We ran scalar-relativistic r2SCAN on an isolated Na⁰–Fe⁰ atom pair (lowest state found, V(r)/(Z_1Z_2e²/4πε_0r)) (remark: not checked against measurements) and found that its screening function φ(1.6 Å) is 0.00147, its screening function φ(1.8 Å) is 0.000633, its screening function φ(2 Å) is 0.000128, its screening function φ(2.2 Å) is -0.000186 and its screening function φ(2.4 Å) is -0.000366. When the gas-phase dissociative electron attachment e⁻ + SF3 → SF2 + F⁻ is calculated with CCSD(T)//ωB97X-D3(BJ) (remark: not checked against measurements), the 0 K thermochemical threshold energy is -1.01 eV. When the COH adsorbate on the Al/Sc-terminated Al3Sc(111) facet is calculated with RPBE//rev-vdW-DF2 (remark: the same calculation in rev-vdW-DF2 missed its lab check), the formation energy E_f with respect to gaseous CH4, H2O and H2 is 2.81 eV. We ran a collision-limit estimate on ωB97M-V//PBE0-D3(BJ) with Lindemann falloff on the gas-phase reaction cyclo[C(CH2CH3)(SiH3)CHCHCHCH] → EtCp + SiH3 (remark: not checked against measurements) and found that its upper bound on the rate constant as log10(k/s⁻¹), 300 °C, 100 Pa N2 is -6.5. When wurtzite AlN with B on 16.7% of the cation sites ((0001) film at +3% biaxial strain, one quasi-random Al40B8N48 cell, uniform polarization reversal through the layered hexagonal structure) is calculated with PBEsol (remark: the same calculation in r2SCAN+rVV10 missed its lab check; real films switch at far lower fields), the Ec (intrinsic, max. path slope, forward) is 27.7 MV/cm and the intrinsic coercive field from the maximum slope of the switching path, backward is 25.8 MV/cm. We ran HSE06 ΔSCF on r2SCAN+rVV10 geometries on a surface Ga atom (bonded to 3 N, and to N of the adsorbate; level with the adsorbate-free surface's top heavy atom; Ga-N 1.92 to 1.95 Å, Ga-adsorbate N 2.02 Å; one of 2 alike) beside the adsorbed product of the step Hf(NMe2)4 → Hf(NMe2)3* + NMe2* on clean GaN(10-10) surface (coverage 1.01 × 10¹⁴ cm⁻²) (remark: its lab check passed, but had no case like this; the product may have lower forms) and found that its Ga 2p3/2 binding energy shift relative to the substrate peak is 0.57 eV. When an isolated pair of neutral Mo and Hf atoms (lowest electronic state found, spin-unrestricted) is calculated with scalar-relativistic Hartree-Fock (remark: unlike r2SCAN's), the N↑ − N↓ at 0.35 Å separation is 4, the N↑ − N↓ at 1.5 Å separation is 2, the N↑ − N↓ at 1.8 Å separation is 4, the N↑ − N↓ at 2 Å separation is 4 and the N↑ − N↓ at 2.2 Å separation is 4. We ran r2SCAN on r2SCAN+rVV10 geometries on a C atom (bonded to H, C and N; one of 2 alike) of intact adsorbed 1,3-dimethylimidazol-2-ylidene on Cl/Si(100)-(2×1) (1 ML, one Cl per dimer atom) (coverage 0.85 × 10¹⁴ cm⁻²) (remark: a bond of the surface opens) and found that its C Bader charge (ground state) is 0.29 e. We ran r2SCAN on r2SCAN+rVV10 geometries on intact adsorbed Zr(NMe2)4 on clean NiAl(110) surface (coverage 1.08 × 10¹⁴ cm⁻²) and found that its work function (WF) of the surface with the adsorbed species is 3.36 eV. When Y–Ge co-doped polar o-phase Hf0.5Zr0.5O2 (Pca2_1) with Y on 6.25% and Ge on 3.12% of cation sites, compensated by vacancies on 1.56% of O sites (fully relaxed, one Zr15Hf14Y2GeO63 SQS, uniform shift-across (SA) switching path through Pbcm, O passing through the cation planes) is calculated with r²SCAN (remark: the same calculation in r2SCAN+rVV10 missed its lab check; real films switch at far lower fields), the Ec (intrinsic, max. path slope, forward) is 17.9 MV/cm and the intrinsic coercive field from the maximum slope of the switching path, backward is 18.9 MV/cm. When one W atom on free-standing monolayer 1H-MoTe2 with one Mo vacancy is calculated with HSE06+rVV10 on r2SCAN+rVV10 geometries (remark: the same calculation in r2SCAN+rVV10 missed its lab check), the E_bind at the most favourable binding site, free-atom reference, positive when bound is 11.95 eV, the energy at the penetration transition state, referenced to the free atom is -4.16 eV, the energy change from an adatom on the pristine sheet to the most stable site is -10.26 eV and the ETS for penetration vs. adatom on the pristine sheet is -2.47 eV. We ran r²SCAN on an O atom (bonded to 2 In and 1 Ga; to 2 In, 1 Ga and 1 Zn without the defect; 3.43 Å from the defect) at an O vacancy (charge +2; the missing O was bonded to 2 In and 2 Zn; nearest metals Zn at 2.1 Å, In at 2.1 Å, In at 2.5 Å, Zn at 2.7 Å and Zn at 3.3 Å) in amorphous indium gallium zinc oxide with an atomic ratio of In:Ga:Zn = 1:1:2 (remark: not checked against measurements; a learned potential made the glass; without the cell's charged background, about 0.2 eV higher per unit of positive charge; with the core hole its sign may differ) and found that its initial-state O 1s core-level shift (CLS) from the mean O binding energy in the defect-free film is 0.04 eV and its O 1s BE shift (initial state only, same atom, defective minus pristine) is -0.15 eV. We ran r²SCAN on O at the Σ9 (114)[1-10] symmetric tilt grain boundary in bcc W (most stable interstitial site, one solute atom per 0.85 nm²) (remark: this method missed its lab check) and found that its impurity segregation energy, bulk W interstitial site as zero (negative = exothermic segregation) is -3.14 eV. When interstitial N next to interstitial N in monoclinic HfO2 (P21/c) (charge +2, at a 3-fold site of O, C1 symmetry, atom: the other of the defect's two N, with 1 N, 1 O and 4 Hf as neighbours) is calculated with r²SCAN, the ωE (stiffest axis, all other atoms clamped) is 1300 cm⁻¹, the second-highest vibrational wavenumber from the single-atom partial Hessian (all other atoms frozen) is 1047 cm⁻¹ and the Einstein wavenumber along the softest principal axis (all other atoms fixed) is 441 cm⁻¹. We ran transition-state theory on r2SCAN+rVV10 on the reaction [C3H7O]* + HfCp(NMe2)3 → NMe2* + [C3H7O]Hf(C5H5)(NMe2)2 (HfCp(NMe2)3 = (cyclopentadienyl)tris(dimethylamido)hafnium) at a full inhibitor layer of isopropanol (bound by iPrOH → C3H7O* + ½ H2; 3.8 per nm²) on bare Ru(0001) (1.57 nm² cell, gas at 10 Pa) (remark: not checked against measurements; an unconfirmed saddle; with estimated vibrations) and found that its log10 of the frequency factor for reaction of the adsorbed molecule in s⁻¹ at 250 °C is 8.4 and its log10 of the rate constant from the adsorbed state in s⁻¹ at 250 °C is -7.4. When As_Hf in Hf1 O4 Zr1 (P21, no. 4) (alloy with an ordered atomic arrangement) is calculated with r2SCAN with HSE06 band edges (remark: such peaks were too low in GaN; this method missed its lab check on levels), the emission maximum assuming radiative electron capture by a center of charge +1 is 0.98 eV. We ran PBEsol on rescaled r2SCAN geometries on mode I cleavage on (100) in Ru1 Si1 (Pm-3m, no. 221) (fracture surfaces ending in Ru and Si layers respectively, originally 1.46 Å apart) (remark: not checked against measurements; may be of another magnetic state) and found that its work of cleavage into two relaxed (1×1) surfaces is 6.49 J/m2, its ideal work of separation W_sep to create two unrelaxed surfaces is 7.02 J/m2 and its σ_max of the rigid traction–separation curve (estimated at the r²SCAN peak position) is 43.1 GPa. When the gas-phase dissociative electron attachment e⁻ + Mo(iPr)Cl5 → Mo(iPr)Cl4 + Cl⁻ is calculated with PBE0-D3(BJ)//ωB97X-D3(BJ) (remark: not checked against measurements), the 0 K thermochemical threshold energy is -2.04 eV. We ran r²SCAN on an O atom (bonded to 1 In, 1 Ga and 1 Zn; 2.65 Å from the defect) at an O vacancy (charge +2; the missing O was bonded to 1 In, 1 Ga and 2 Zn; nearest metals Zn at 2.1 Å, Zn at 2.2 Å, In at 2.4 Å, Ga at 2.5 Å and In at 3.0 Å) in amorphous In-Ga-Zn oxide (In:Ga:Zn = 2:1:3) (remark: such values missed their lab check; a learned potential made the glass) and found that its ¹⁷O quadrupole coupling constant (C_Q) is 6.50 MHz and its asymmetry parameter η of the electric field gradient tensor is 0.39. When an H atom (neighbours In at 1.91 Å (which has 4 O), In at 1.93 Å (5 O); nearest O at 2.64 and 2.80 Å) at an O vacancy holding one H (charge 0; as H on metal; the missing O was bonded to 3 In and 1 Ga; nearest metals Ga at 1.8 Å, In at 2.4 Å, In at 2.5 Å, In at 2.6 Å and Ga at 3.4 Å) in amorphous In-Ga-Zn oxide (In:Ga:Zn = 2:1:2) is calculated with HSE06 on r2SCAN geometries (remark: a learned potential made the glass; it may ionize in a larger cell; this form is never the stable one in HSE06), the s-orbital spin population in the atom's PAW sphere is 0.021 electrons. When Re_Mo in 2H-MoS2 (P63/mmc, no. 194) is calculated with HSE06, the maximum stable charge state, q_max is 1 e and the lowest thermodynamically stable charge state is 0.00 e. When CHNH* dissociation to HCN* and H* on the Mo/N termination of β-Mo2N(001) is calculated with optB88-vdW//rev-vdW-DF2 (remark: not checked against measurements), the reaction energy relative to isolated adsorbed species, without coadsorbate interactions is 0.07 eV. We ran r2SCAN ΔSCF on r2SCAN+rVV10 geometries on a surface Mo atom (bonded to 2 O and 10 Mo, and to Cl of the adsorbate; 1.1 Å below the adsorbate-free surface's top heavy atom) beside reacted Si(nPr)Cl3 (split into C3H7Cl2Si (on O) and Cl (on Mo)) on Mo(110) with one threefold-site O atom per two top-layer Mo atoms (2×1 periodicity) (coverage 0.89 × 10¹⁴ cm⁻²) (remark: its lab check passed, but had no case like this; other products may be lower) and found that its BE(Mo 3d5/2) relative to the Fermi edge with single-line experimental calibration is 228.31 eV, its Mo 3d5/2 binding energy shift relative to the substrate peak is 0.41 eV, its initial-state contribution to the Mo 3d5/2 core-level shift relative to the substrate peak is 0.56 eV and its final-state component of the Mo 3d5/2 CLS (referenced to the substrate line) is -0.15 eV. We ran ωB97M-V/C-PCM//B3LYP-D4 on the aqueous Ga(OH)2(H2O)-AsH2 + OH⁻ reaction (Ga–As cleavage, GaAs cluster model) (1 M etchant, +6 explicit H2O, hydrolytic cleavage) (remark: this method missed its lab check; rough, as its top isn't a saddle; the metal has fewer neighbors than in many solids, so may react far more easily than its film; the metal may hold too few waters; ωB97M-V's barriers on metals are below measured ones) and found that its Gibbs free energy barrier at 25 °C (largest rise from the reactants or any preceding minimum) is 78.3 kJ mol⁻¹ and its log10 of the Eyring rate constant per bond (s⁻¹) at 25 °C and 1 M etchant is -0.9. We ran transition-state theory on rev-vdW-DF2//r2SCAN+rVV10 on the reaction MoF6 → MoF6* (between the inhibitors) at a full inhibitor layer of butylphosphonic acid (bound by BuPO3H2 → PC4H10O3* + ½ H2; 5.6 per nm²), less one molecule per cell, on clean TiN(100) surface (surface cell area 1.78 nm², p = 10 Pa) (remark: not checked against measurements; from a constrained structure, not a true saddle; the adsorbed precursor is ionized, so this holds only at about one per cell; the top may be a constrained point on the way into the layer; with estimated vibrations) and found that its log10(net TOF / s⁻¹) at 250 °C, without competing reactions is 4.2, its log10(net TOF / s⁻¹) at 400 °C, without competing reactions is 2.7 and its log10(net TOF / s⁻¹) at 550 °C, without competing reactions is -0.3. When an O atom (bonded to 1 Si at 1.65 Å and 2 Al at 1.89 to 1.93 Å; 0.8 Å into the amorphous SiO2 from the interface) in a stack of a-Al2O3-coated a-SiO2 is calculated with HSE06 ΔSCF (remark: atoms' shifts narrowly missed their lab check; one small model of the interface; includes this model's interface dipole), the O 1s binding energy shift relative to the average inside the amorphous Al2O3 is 0.40 eV. We ran a collision-limit estimate on r2SCAN-D4//PBE0-D3(BJ) on the gas-phase reaction ZnMe(hfac) → ZnMe + hfac (hfac: hexafluoroacetylacetonato) (remark: not checked against measurements) and found that its log10 of the upper limit to the high-pressure-limit rate constant (s⁻¹) at 200 °C is -27.8, its log10 of the upper limit to the high-pressure-limit rate constant (s⁻¹) at 300 °C is -19.5 and its log10 of the upper limit to the high-pressure-limit rate constant (s⁻¹) at 400 °C is -13.7. When mode I cleavage on (10-11) in O2 Si1 (P3121, no. 152) (α-quartz-type, non-planar cleavage with the two halves interpenetrating by 0.76 Å, each oxygen-terminated) is calculated with r²SCAN (remark: the electronic state may change as the cut opens; this cut was chosen for its relaxed work, and a flat one may break fewer bonds; the indices depend on the axes' setting, which may be turned 180° about c from the usual one; on a k-mesh that may miss the band edges), the calculated energy gap Eg after rigid separation to a large distance is 0.00 eV. We ran optB88-vdW//rev-vdW-DF2 on the reaction Al(hfac)(CH3)* → Al(hfac)* + CH3* on Rh(111) (hfac: hexafluoroacetylacetonate) (remark: this method puts whole depositions too far uphill) and found that its reaction energy relative to isolated adsorbed species, without coadsorbate interactions is 0.61 eV. When a C atom (in CH3; bonded to 3 H, and to O of the surface) of reacted SiMe3(NMe2) (split into C4H12NSi (on Ir and O) and CH3 (on O)) on O-covered Ir(111) (0.25 ML, fcc sites, 2×2) (coverage 0.98 × 10¹⁴ cm⁻²) is calculated with PBEsol ΔSCF on r2SCAN+rVV10 geometries (remark: not checked against measurements; other products may be lower), the C 1s core-electron binding energy shift (ΔCEBE) from C with 3 H and one Si as bonded neighbours in an isolated DMATMS molecule, adsorbate-free work function added is 2.01 eV. We ran HSE06 on Na_i in alpha-TeO2 (remark: the carriers may be the host's own; a lower state may be missing; a further charge may be stable; this method missed its lab check) and found that its only stable charge state is 1 e. We ran RPBE ΔSCF on r2SCAN+rVV10 geometries on a surface Ta atom (bonded to 10 Ta, and to O of the adsorbate; level with the adsorbate-free surface's top heavy atom; one of 2 alike) beside reacted EtOH (split into C2H5O (on Ta) and H (on Ta)) on clean (110) surface of tantalum (coverage 0.81 × 10¹⁴ cm⁻²) (remark: other products may be lower) and found that its BE(Ta 4f7/2) relative to the Fermi edge with single-line experimental calibration is 22.02 eV and its Ta 4f7/2 binding energy shift relative to the substrate peak is 0.46 eV.